Crystal	Case	Functional	Remark	Result
gaseous CoH(CO)4	name: tetracarbonylhydridocobalt	binary-encounter-Bethe (BEB) theory on G0W0 levels//ωB97X-D3(BJ)	not checked against measurements	peak total electron-impact ionization cross section 15.8 Å²; electron energy at the peak of the ionization cross section 101 eV
gaseous Sn(NMe2)	name: (dimethylamido)tin	binary-encounter-Bethe (BEB) theory on G0W0 levels//ωB97X-D3(BJ)	this method missed its lab check	peak total electron-impact ionization cross section 13.7 Å²
gaseous PMe2(NEt2)	name: (diethylamino)dimethylphosphine	binary-encounter-Bethe (BEB) theory on Hartree-Fock orbitals with an ωB97M-V threshold	this method missed its lab check	peak total electron-impact ionization cross section 22.4 Å²
gaseous PtMe3(NH2)	name: amidotrimethylplatinum	binary-encounter-Bethe (BEB) theory on Hartree-Fock orbitals with an ωB97M-V threshold	not checked against measurements	peak total electron-impact ionization cross section 17.7 Å²; electron energy at the peak of the ionization cross section 76 eV
gaseous Ga(SiMe3)Cl2	name: dichloro(trimethylsilyl)gallium	binary-encounter-Bethe (BEB) theory on Hartree-Fock orbitals with an ωB97M-V threshold	this method missed its lab check	peak total electron-impact ionization cross section 20.4 Å²
gaseous WCl5(NHtBu)	name: (tert-butylamido)pentachlorotungsten	binary-encounter-Bethe (BEB) theory on Hartree-Fock orbitals with an ωB97M-V threshold	not checked against measurements	peak total electron-impact ionization cross section 30.6 Å²; electron energy at the peak of the ionization cross section 75 eV
gaseous CH3C≡CH	name: propyne	binary-encounter-Bethe (BEB) theory on G0W0 levels//ωB97X-D3(BJ)	this method missed its lab check	peak total electron-impact ionization cross section 7.39 Å²
gaseous W(CO)4(SMe2)	name: tetracarbonyl(dimethyl sulfide)tungsten	binary-encounter-Bethe (BEB) theory on G0W0 levels//ωB97X-D3(BJ)	not checked against measurements	peak total electron-impact ionization cross section 29.3 Å²; electron energy at the peak of the ionization cross section 76 eV
gaseous PH2(OtBu)	name: (tert-butoxy)phosphine	binary-encounter-Bethe (BEB) theory on Hartree-Fock orbitals with an ωB97M-V threshold	this method missed its lab check	peak total electron-impact ionization cross section 15.5 Å²
gaseous AlH3(C2H4)	name: (ethylene)trihydridoaluminium	binary-encounter-Bethe (BEB) theory on G0W0 levels//ωB97X-D3(BJ)	this method missed its lab check	peak total electron-impact ionization cross section 10.0 Å²
gaseous Mg(NH2)(NEt2)	name: amido(diethylamido)magnesium	binary-encounter-Bethe (BEB) theory on Hartree-Fock orbitals with an ωB97M-V threshold	this method missed its lab check	peak total electron-impact ionization cross section 18.7 Å²
gaseous Sb(NCO)3	name: tris(isocyanato)antimony	binary-encounter-Bethe (BEB) theory on G0W0 levels//ωB97X-D3(BJ)	this method missed its lab check	peak total electron-impact ionization cross section 17.2 Å²
gaseous Ru(acac)2(CO)	name: bis(acetylacetonato)(carbonyl)ruthenium	binary-encounter-Bethe (BEB) theory on G0W0 levels//ωB97X-D3(BJ)	not checked against measurements	peak total electron-impact ionization cross section 42.1 Å²; electron energy at the peak of the ionization cross section 80 eV
gaseous NiMe	name: methylnickel	binary-encounter-Bethe (BEB) theory on G0W0 levels//ωB97X-D3(BJ)	not checked against measurements	peak total electron-impact ionization cross section 7.79 Å²; electron energy at the peak of the ionization cross section 90 eV
gaseous InCl2(NiPr2)	name: dichloro(diisopropylamido)indium	binary-encounter-Bethe (BEB) theory on Hartree-Fock orbitals with an ωB97M-V threshold	this method missed its lab check	peak total electron-impact ionization cross section 26.9 Å²
gaseous RuClBr3	name: tribromochlororuthenium	binary-encounter-Bethe (BEB) theory on G0W0 levels//ωB97X-D3(BJ)	not checked against measurements	peak total electron-impact ionization cross section 21.5 Å²; electron energy at the peak of the ionization cross section 66 eV